HSE06 gives a Li-for-Ga substitution (LiGa) in beta-Ga₂O₃ [C2/m] (charge -1, spin 1/2, on the Ga site with 4 O at a mean 1.84 Å, about Cs symmetry, nucleus: Ga with 4 O at 1.83 to 1.86 Å, 4.27 Å from the atom with the most spin) (remark: the isotropic part lacks core polarization) an A_iso(⁶⁹Ga) of -3.64 MHz and a dipolar hyperfine coupling T(⁶⁹Ga) (A∥ = A_iso + 2T) of 0.23 MHz.

ωB97M-V/SMD//B3LYP-D4 gives the first transition state in the aqueous cleavage of the Si-O bond of Si(OH)3-OSi(CH3)3 (a cluster model of a silylated oxide or low-k film) by HF (3 further explicit waters, etchant at 1 mol/L, associative path; at this point: Si-F forms and 2 H transfers) a Wiberg bond index (WBI) for the Si-O bond to the departing group of 0.70, an IAO partial charge of the central Si of 1.89 e, a leaving O atom charge (IAO) of -1.01 e and a Wiberg bond index (WBI) for the incipient Si–F bond of 0.36.

r2SCAN predicts that an O atom (bonded to 3 In; 3.35 Å from the defect) at interstitial H (charge +1; as a hydroxyl; nearest metals Zn at 2.4 Å, Zn at 2.5 Å, Zn at 2.5 Å, In at 2.6 Å and In at 2.7 Å) in amorphous 5:1:3 indium-gallium-zinc oxide (remark: such values missed their lab check; a learned potential made the glass; the structure isn't a minimum in HSE06; includes a lasting rearrangement of the glass) has a nuclear quadrupole coupling constant C_Q of ¹⁷O of 5.63 MHz and an EFG asymmetry parameter η of 0.19.

r²SCAN ΔSCF on r²SCAN+rVV10 geometries predicts that a C atom (bonded to 2 H, N and C; one of 2 alike) of intact adsorbed SiH3(NEt2) on ruthenium (0001) bearing a complete H adlayer in the fcc positions (0.99 nm⁻² coverage) (remark: its lab check passed, but had no case like this) has an EB(C 1s) (EF = 0, calibrated to one experimental line) of 285.56 eV.

RPBE predicts that Nb adatom at a close-packed Rh(100) step (remark: the same calculation in r2SCAN+rVV10 missed its lab check on metal adatoms) has a ΔE_ads at the bottom of the step, from the free atom (negative for exothermic adsorption) of -7.451 eV.

r²SCAN on r²SCAN+rVV10 geometries gives the reaction Ti-O + NH3 → Ti-NH2 + H-O of one molecule with one Ti-O bond in SrTiO₃ glass (at one 1.92 Å bond picked as typical, with the attacked Ti bonded to 5 O, and the leaving O to 3 Ti and 2 Sr at angles of 84°, 92°, 102° and 114° to the bond) (remark: the same calculation in r2SCAN+rVV10 missed its lab check on reaction energies; a learned potential made the glass; other bonds change too; the search is unsure in glasses with a metal; the attacked bond doesn't fully break) a reaction energy ΔE referenced to the isolated molecule and the bare glass, negative if favorable of 1.46 eV.

optB88-vdW//rev-vdW-DF2 predicts that CH₃CH₂I* dissociation to CH₂CH₂I* + H* on (CH₃)₃CN/Mo(110) with 2.9 (CH₃)₃CN species/nm² (cell cross-section 1.75 nm^2) (remark: not checked against measurements; an adsorbed state may be short-lived) has a surface reaction energy ΔE, each adsorbate in its own cell of -0.16 eV.

PBEsol on r²SCAN geometries predicts that the recoil ejection of H from the surface of monolayer of MoS2, then modified (added H: 1.4 per nm²) (kick along the outward normal to the H atom, which has 1 H-S bond to the surface and is outermost, 1.40 nm² cell at 0 K) (remark: not checked against measurements) has a rigid dissociation energy for loss of neutral H (no atoms relaxed) of 1.34 eV.

ωB97M-V//ωB97X-D3(BJ) predicts that the gas-phase dissociation BH(iPr)2⁺ → B(iPr)2 + H⁺ (remark: not checked against measurements) has a dissociation energy D_0 of 8.89 eV.

r2SCAN predicts that AlAs [F-43m] (under a constant hydrostatic pressure of 8 GPa, in tension along [100], other stresses relaxed, stress and strain counted from the hydrostatic state) has a strain enthalpy at 15% tensile strain of 139.4 meV atom⁻¹, a strain enthalpy at 17.5% tensile strain of 192.6 meV atom⁻¹ and a strain enthalpy at 20% tensile strain of 254.6 meV atom⁻¹.

rev-vdW-DF2 predicts that a substitutional H impurity at a lattice site 3.8 Å beneath the (100) surface of Ir (H displaced to one side of the vacant site, energy includes forming the vacancy) (remark: the real surface reconstructs, unlike this one) has a vertical position of H above the clean surface's outermost atoms of -4.49 Å, an off-centre displacement of the hydrogen atom of 1.24 Å, a minimum H–Ir interatomic distance of 1.86 Å, a q_Bader(H) of -0.04 e and a maximum displacement of the host atoms of 0.06 Å.

transition-state theory on RPBE with PBEsol's prefactor gives a single In adatom on Pd(100) (remark: the same calculation in r2SCAN+rVV10 missed its lab check on barriers; the slab's magnetism may be an artefact; the prefactor is assumed, and may be tenfold off) a surface exchange rate per path for the adatom at 25 °C of 0.57 s⁻¹, a surface exchange rate per path for the adatom at 100 °C of 210 s⁻¹, a surface exchange rate per path for the adatom at 250 °C of 180000 s⁻¹ and a surface exchange rate per path for the adatom at 400 °C of 7.8e+06 s⁻¹.

PBEsol predicts that the band of the Ga-O stretch of O bonded to Al, Ga and In (mixed with the Al-O stretch of O bonded to Al, Ga and In; skeletal bend at In bonded to five O; one mode per cell) at the reacting site after the step O-H* + AlMe3 → O-AlMe2* + CH4 on amorphous InGaZnO₄ with a surface OH density of 6.9 nm⁻² (supercell cross-section 1.2 nm²) (remark: such values missed their lab check in r2SCAN+rVV10; one small patch, and a learned potential made the glass; the product may have lower forms) has a harmonic frequency of 750 cm-1.

ωB97M-V/C-PCM//B3LYP-D4 predicts that Zn-O bond cleavage in Zn(OH)(H₂O)₂-OZn(OH)(H₂O)₂ (a cluster model for In, Ga, Zn or Sn oxides such as IGZO or ITO) by aqueous HBr (3 additional explicit water molecules, 1 M preassociated etchant, incoming ligand binds to the metal first) (remark: this method missed its lab check; the metal has fewer neighbors than in many solids, so may react far more easily than its film; the metal may hold too few waters; ωB97M-V's barriers on metals are below measured ones; forms with a further bridge, which can be much lower, were left out) has a ΔG‡ at 25 °C (maximum rise in G from the reactants or any prior minimum) of 41.6 kJ mol⁻¹ and a log10 of the reaction rate per bond in 1/s from the Eyring equation at 25 °C with the preassociated etchant complex at 1 M of 5.5.

PBEsol on HSE06 geometries predicts that the complex formed by a Sc-for-Hf substitution and a Ta-for-Hf substitution (ScHf–TaHf) in monoclinic HfO₂ (charge -1, spin 1/2, about C1 symmetry, nucleus: Ta with 7 O at 2.01 to 2.24 Å, part of the defect and with the most spin) (remark: transition-metal guests' couplings missed their lab check; the orbital term is left out, and may be large; the isotropic part lacks core polarization) has an A_dip(¹⁸¹Ta) (A∥ = A_iso + 2A_dip) of -61.3 MHz.

ωB97X-D3(BJ) gives the ligand-exchange pathway from InF₃ + GeH₄ to InHF₂ + GeH₃F in the gas phase a length of the reacting In–F bond in the first reactant of 1.92 Å, an In-F Mayer BO (reacting bond, reactant 1) of 0.91, a Hirshfeld charge of In in the first reactant of 0.99 e, a bond distance d(Ge–H) (reactant 2, reacting bond) of 1.53 Å, a Mayer bond order of the reacting Ge-H bond in the second reactant of 0.96 and a Hirshfeld charge on Ge in the second reactant of 0.24 e.

B3LYP-D4/C-PCM gives the Si–N bond-breaking reaction between HF and Si(OH)₃-NHSiH₃ (silicon nitride in the cluster approximation) under aqueous conditions (no additional explicit waters, 1 M etchant, associative pathway) (remark: this method missed its lab check; ωB97M-V's Si-N barriers are far below those from measured etch rates) a rise in G at 25 °C evaluated between the same two points as the ωB97M-V barrier of 50.2 kJ mol⁻¹.

B3LYP-D4/C-PCM gives the intermediate in the aqueous cleavage of the Si-N bond of Si(NHSiH3)(OH)2-NHSiH3 (a cluster model of silicon nitride) by H2F3⁻ (3 further explicit waters, etchant at 1 mol/L, associative path; at this point: adduct) a distance between the central Si and the leaving N of 1.998 Å, a Si–F bond distance (new bond) of 1.724 Å and a ∠(new ligand–central atom–leaving group) of 177 degrees.

LC-ωPBE-D3(BJ)/SMD//B3LYP-D4 gives the cleavage of the Si–N bond in the silicon nitride model cluster Si(NH₂)(OH)₂-NH₂ by aqueous OH⁻ in the presence of N(CH₃)₄⁺ (associative reaction path, 1 M etchant as a preformed complex, 3 added explicit waters) (remark: this method missed its lab check) a ΔGRC relative to isolated reactants (T = 25 °C) of -4.3 kJ mol⁻¹, a relative Gibbs energy of TS1 (Si-O bond forming and H transfer, 25 °C, separated reactants taken as zero) of 54.3 kJ mol⁻¹, a Gibbs free energy of the first intermediate (adduct) relative to the separated reactants at 25 °C of 23.9 kJ mol⁻¹, a ΔG(separated reactants → TS2) at 25 °C (H transfer) of 38.7 kJ mol⁻¹, a Gibbs free energy change from the separated reactants to the second intermediate, an adduct, at 25 °C of 6.4 kJ mol⁻¹ and a Gibbs energy of the third reaction intermediate (adduct) minus the summed Gibbs energies of the individual reactants at 25 °C of 7.9 kJ mol⁻¹.

HSE06 ΔSCF on r²SCAN+rVV10 geometries gives a C atom (in C12H14Y; bonded to H, 2 C and Y; one of 8 alike) of the adsorbed product of the step O-H* + Y(MeCp)3 → O-Y(MeCp)2* + MeCpH on α-cristobalite SiO₂(101) surface with 4.9 single silanol groups per nm² (0.61 nm⁻² coverage) (remark: not checked against measurements; the product may have lower forms) a core-level C 1s binding-energy shift (relative to C bonded to H, 2 C and Y in gaseous Y(MeCp)3, C-C 1.41 Å, C-Y 2.72 Å) of -0.16 eV.

r²SCAN molecular dynamics predicts that the recoil ejection of AlF from the surface of fluorinated α-Al2O3(0001), with 15.3 bridging F per nm², then modified (O replaced by 2 F: 4.4 per nm²) (kick along the outward normal to the group AlF as a whole with ligands that it shared with its neighbours, which has 5 Al-F and 1 F-Al bonds to the surface and whose Al lies 1.17 Å below the highest atom, 1.37 nm² cell at 0 K, one trajectory after a recoil of 10.09 eV, the departing fragment being the kicked atoms with any ligands that hung on them, less any that have broken away) has a kinetic energy of the leaving fragment in the normal direction, t = 8.42 fs of 8.01 eV, a kinetic energy of the leaving fragment in the normal direction, t = 18.11 fs of 5.46 eV, a kinetic energy of the leaving fragment in the normal direction, t = 28.96 fs of 3.75 eV, a kinetic energy of the leaving fragment in the normal direction, t = 44.21 fs of 2.08 eV, a kinetic energy of the leaving fragment in the normal direction, t = 62.19 fs of 1.86 eV and a kinetic energy of the leaving fragment in the normal direction, t = 80.76 fs of 1.08 eV.

r2SCAN gives the substitutional Mn-F pair (both on Cu sites) in Cu [Fm3̄m] (cell with 108 lattice sites, actual separation 2.01 Å, nominal site separation 2.53 Å, 4 mutual host neighbours) a magnetic moment on the Mn atom of 4.00 μ_B and a magnetic moment on the F atom of 0.05 μ_B.

r²SCAN+rVV10 predicts that the reaction Cu(acnac)* + Hacnac(g) → Cu(acnac)2* + H* (on O) (acnac = 4-iminopent-2-en-2-olate) at a top Cu atom (originally bonded to 3 O) on clean CuO(111) (1.39 nm^2 surface supercell) (remark: not checked against measurements; a state may be metastable; another spin state is close in energy; includes a change of distant moments; its electronic state is in doubt; r2SCAN+rVV10 distorts this crystal's cell) has a ΔE_rxn for the ligand-uptake step of -1.27 eV.

DD-PBE0 on HSE06 geometries predicts that C on Si's site next to interstitial H in 3C-SiC [F-43m] (3C polytype, charge 0, spin 1/2, about C3v symmetry, nucleus: H with 1 C at 1.09 Å, part of the defect, 1.65 Å from the atom with the most spin) has an isotropic ¹H HFCC a_iso of -19.5 MHz, a ¹H anisotropic hyperfine constant b (A∥ = a + 2b) of 17.1 MHz and an atomic spin population (Voronoi partitioning) of 0.039 electrons.

HSE06 on r²SCAN geometries gives an O atom (bonded to 1 In and 2 Ga; 3.47 Å from the defect) at interstitial H (charge -1; as a hydroxyl; nearest metals Ga at 2.5 Å, In at 2.7 Å, In at 2.9 Å, In at 2.9 Å and In at 3.0 Å) in amorphous 3:2:1 indium-gallium-zinc oxide (remark: such values missed their lab check; a learned potential made the glass; it may ionize in a larger cell; metals trap two of the electrons, and in HSE06 such forms are almost never as stable as charge +1; includes a lasting rearrangement of the glass) a nuclear quadrupole coupling constant C_Q of ¹⁷O of -4.43 MHz.

HSE06 on r²SCAN geometries predicts that an O atom (bonded to 3 Ga at 1.86 to 2.09 Å) in a-Ga-Zn-O (cation ratio Ga:Zn = 1:1) (pristine structure from quench run 7) (remark: such values missed their lab check; a learned potential made the glass; the sign means little, as η is near 1) has a nuclear quadrupole coupling constant C_Q of ¹⁷O of -4.15 MHz.

r²SCAN ΔSCF gives a Ti atom (bonded to 4 N at 1.94 to 2.14 Å and 1 O at 2.23 Å; 2.8 Å from the defect's centre; in the electrode's outer plane) at Al on N's site (2.0 Å into the amorphous SiO2 from the electrode's outer plane) in a stack of amorphous SiO2 between TiN(001) electrodes with 1.7 more O per nm² (remark: atoms' shifts narrowly missed their lab check; one small model of the interface; atoms move off their sites) a Ti 2p BE shift vs. the same atom without the defect of -0.93 eV.

transition-state theory with Eckart tunneling on ωB97M-V//ωB97X-D3(BJ) predicts that PtCl₂(CO) + H₂S → PtH(SH)Cl₂(CO) (gas phase, oxidative addition) (remark: this method missed its lab check on rates; overstated, as the saddle lies below the reactants; may be far slower at low pressure; the pair may be trapped as a complex) has a log10 of the ratio of reaction rate to collision rate at 100 °C in the high-pressure limit of -2.1, a log10 of the ratio of reaction rate to collision rate at 200 °C in the high-pressure limit of -2.6, a log10 of the ratio of reaction rate to collision rate at 300 °C in the high-pressure limit of -2.8 and a log10 of the ratio of reaction rate to collision rate at 400 °C in the high-pressure limit of -3.0.

HISS predicts that Ga substituting for Hf near the a-HfO₂/a-InGa₃Zn₂O₈ interface (5.8 Å from interface 2 in a-HfO₂, coordinated by 7 O) (remark: one site in one model; a metastable level in HSE06; the glass itself may hold the carrier; includes a wider rearrangement of the stack; the same calculation in HSE06 missed its lab check) has an E(0/-1) − EV, with EV of amorphous InGa₃Zn₂O₈ of 0.71 eV.

HSE06 (relaxed in HSE06) gives one F atom replacing one O atom in amorphous In-Ga-Zn oxide (In:Ga:Zn atomic ratio 1:4:1) (O site originally coordinated by Ga (1.82 Å), Zn (1.96 Å) and In (2.08 Å)) (remark: a learned potential made the glass; not checked against measurements; one site in one model) a Fermi level, counted upwards from the conduction band minimum, at which the ion takes two electrons and parts into a neutral O vacancy and a distant ion (charge +1) of -0.02 eV.

PBEsol ΔSCF on r²SCAN+rVV10 geometries gives a Ge atom (bonded to 2 Si of the surface) of reacted GeCl4 (split into Ge (on Si) and 4 × Cl (on Ti)) on clean C54-TiSi₂(001) (0.64 nm⁻² coverage) (remark: its lab check passed, but had no case like this; the thin slab distorts; the surface is metastable, as it has a lower form; a 3p hole stands in for the 3d one; other products may be lower) an EB(Ge 3d5/2) (EF = 0, calibrated to one experimental line) of 29.12 eV.

r2SCAN gives interstitial Os (Osᵢ) diffusion in CoSi₂ (cobalt silicide) [Fm3̄m] a Bader charge on Os at the saddle point of -1.57 e, a magnetic moment of Os at the transition state of 0.04 μ_B, a relaxation volume at the saddle point of 15.0 Å³, a shortest Os–Si separation in the transition-state geometry of 2.29 Å and a shortest Os–Co separation in the transition-state geometry of 2.82 Å.